When a Ga atom (bonded to 5 O; 3.94 Å from the defect) at interstitial H (charge -1; as H on metal; nearest metals In at 1.8 Å, Ga at 1.9 Å, Ga at 2.3 Å, In at 2.6 Å and Ga at 3.7 Å) in a-In–Ga–Zn–O with cation ratio In:Ga:Zn = 3:2:1 is calculated with LAK on r²SCAN geometries (remark: such values missed their lab check; a learned potential made the glass; usually not the lowest form at this charge; includes a lasting rearrangement of the glass; the sign means little, as η is near 1), the gallium-71 quadrupolar coupling C_Q is -10.8 MHz. When orthorhombic antipolar ZrO2 (space group No. 61, Pbca) containing strontium on 6.25% of its cation sites and charge-balancing oxygen vacancies on 3.12% of its O sites (polar-phase (001) in-plane lattice, ε∥ = -2%, this phase in its lowest-energy epitaxial orientation, single quasirandom Zr30Sr2O62 supercell) is calculated with r²SCAN+rVV10 (remark: not checked against measurements), the smallest of the three pseudocubic lattice parameters is 4.965 Å, the intermediate axis length of the pseudocubic unit cell is 5.188 Å and the longest pseudocubic lattice parameter is 5.286 Å. We ran HSE on interstitial beryllium (Be_i) diffusion in sinoite (disilicon dinitride oxide) (path: the lowest for long-range travel along one line, charge +2) (remark: not checked against measurements) and found that its migration energy is 1.16 eV. We ran r²SCAN on the P21/c monoclinic phase of HfO2 with Ce dopants occupying 12.5% of cation sites (polar-phase (001) in-plane lattice, ε∥ = -2%, this phase in its lowest-energy epitaxial orientation, single quasirandom Hf28Ce4O64 supercell) (remark: not checked against measurements; the monoclinic phase is strongly distorted) and found that its smallest of the three pseudocubic lattice parameters is 4.983 Å, its intermediate axis length of the pseudocubic unit cell is 5.183 Å and its longest pseudocubic lattice parameter is 5.461 Å. We ran r²SCAN+rVV10 on a surface Zr atom (bonded to 6 O, and to Cl of the adsorbate; 1.1 Å below the adsorbate-free surface's top heavy atom; one of 2 alike) beside intact adsorbed SiHCl3 on clean (-111) face of ZrO2 in the monoclinic phase (adsorbed at an areal density of 0.75/nm²) (remark: at best metastable, as a reacted form is lower) and found that its smallest bond length d(Zr–O) is 2.06 Å, its largest bond length d(Zr–O) is 2.28 Å and its Zr–Cl(ads) bond length is 2.71 Å. We ran LAK on r²SCAN geometries on an O atom (neighbours Zn at 1.91 Å (which has 4 O), Zn at 2.02 Å (5 O), In at 2.07 Å (3 O); 3.0 Å from the defect) at an O vacancy holding one H (charge -1; as H on metal; the missing O was bonded to 3 In and 1 Zn; nearest metals Zn at 1.8 Å, In at 1.9 Å, Zn at 2.0 Å, In at 2.8 Å and In at 3.7 Å) in amorphous In-Zn oxide (In:Zn = 1:3) (remark: such values missed their lab check; a learned potential made the glass; it may ionize in a larger cell; metals trap two of the electrons, and in HSE06 such forms are almost never as stable as charge +1; includes a lasting rearrangement of the glass) and found that its nuclear quadrupole coupling constant C_Q of ¹⁷O is 5.37 MHz and its EFG asymmetry parameter η is 0.30. When Mg_Si-C_i in 4H-silicon carbide (quasi-cubic Si site, spin moment 0 μB in charge state 0 and 1 μB in charge state -1) is calculated with HSE (remark: other motions may carry the capture; such barriers missed their lab check, and real ones can be far lower), the nonradiative electron capture barrier in the Marcus approximation, charge state 0 before capture is 0.09 eV. We ran PBEsol on r²SCAN geometries on vacancy-assisted scandium migration in tetragonal MoSi2 (molybdenum disilicide) (space group I4/mmm, tetragonal) (substituting for Mo, as a complex with a vacant Mo site) (remark: the same calculation in r2SCAN missed its lab check; may not be converged with the cell's size; an upper bound) and found that its diffusion activation energy at constant vacancy concentration is 5.94 eV. We ran HSE on Al_Hf-In_Hf in monoclinic hafnia (charge -1, spin 1/2, about C1 symmetry, nucleus: O with 1 Al at 1.87 Å and 1 Hf at 2.13 Å, with the most spin) (remark: this charge is never the stable one) and found that its ¹⁷O principal hyperfine coupling constant (smallest in magnitude) is 40.0 MHz, its ¹⁷O HFC principal value Aii (second largest in magnitude) is 40.7 MHz, its largest-magnitude principal value of the ¹⁷O hyperfine tensor is -242 MHz and its core spin-polarisation contribution to A_iso(¹⁷O) is 80.7 MHz. We ran optB88-vdW//rev-vdW-DF2 on N2H4 adsorbed on Rh(111) precovered with 1.9 (MeCp) per nm² (1.57 nm² cell) (remark: the same calculation in rev-vdW-DF2 missed its lab check on clean surfaces) and found that its chemisorption or physisorption energy (negative if bound) is -1.18 eV. We ran RPBE ΔSCF on r²SCAN+rVV10 geometries on a surface Cu atom (bonded to 9 Cu, and to Sn of the adsorbate; level with the adsorbate-free surface's top heavy atom; one of 2 alike) beside intact adsorbed Sn(NMe2)4 on pristine copper (111) substrate (adsorbed at an areal density of 0.67/nm²) (remark: its lab check passed, but had no case like this; partly dissociated, with a bond stretched by over 18%; at best metastable, as a reacted form is lower) and found that its binding energy of the Cu 2p3/2 photoemission line (zero at the Fermi level, calibrated using one measured line) is 932.78 eV and its Cu 2p3/2 binding energy shift relative to the substrate peak is -0.03 eV. We ran HISS on In_Al in α-aluminum oxide (total spin moment of 0 μB in the 0 charge state and 1 μB in the -1 charge state) (remark: one charge is never the lowest (negative U); from an extrapolated curve; such values missed their lab check) and found that its energy released on relaxing charge state -1 from the equilibrium geometry of charge state 0 to its own is 1.65 eV and its electron–phonon coupling strength (Huang–Rhys factor) in charge state -1, from the geometry of charge state 0 is 35. When the CH3NH2 adsorbate on the Si/Ti-terminated Ti5Si3(0001) facet is calculated with detailed balance with unit sticking on r²SCAN+rVV10//rev-vdW-DF2 (remark: the same calculation in rev-vdW-DF2 missed its lab check on binding energies; run without spin, with rev-vdW-DF2's change with spin added; the program warned about an electronic state), the log10 of the rate constant for desorption in s⁻¹ at 200 °C is 1.1, the log10 of the rate constant for desorption in s⁻¹ at 300 °C is 3.7 and the log10 of the rate constant for desorption in s⁻¹ at 400 °C is 5.6. We ran optB86b-vdW on r²SCAN geometries on dissolved Y in Ni2Si (space group Pnma) (rich limits set by the pure elements or spontaneous vacancies, ignoring other compounds) (remark: the same calculation in r2SCAN missed its lab check; this route is in doubt) and found that its activation energy for Ni-vacancy-mediated diffusion at equilibrium under Ni-rich conditions, referenced to the most stable site is 3.80 eV and its Q (V_Ni mechanism, equilibrium, Si-rich, from the most stable site) is 1.37 eV. We ran rev-vdW-DF2 on the reaction Ir(cod)(Cp)* → Ir(cyclo[CCH2CH2CHCHCH2CH2CH])(Cp)* + H* on Ir(111) precovered with 5.6 NH per nm² (1.61 nm² cell, cod: 1,5-cyclooctadiene) (remark: this method missed its lab check on clean surfaces' barriers; the layer has a lower arrangement that the search missed; the layer rearranges into a higher form than its reference, and a lower one may exist; the search may have missed a lower arrangement of the layer) and found that its activation barrier relative to the adsorbed reactant is 1.36 eV and its transition-state energy relative to the gas-phase reactant is 0.33 eV. When vacancy-assisted scandium migration in tetragonal CuAl2 (copper dialuminide) (space group I4/mcm, tetragonal) (substituting for Al, as a complex with a vacant Al site) is calculated with r²SCAN (remark: this method missed its lab check; an upper bound), the diffusion activation energy at constant vacancy concentration is 0.58 eV.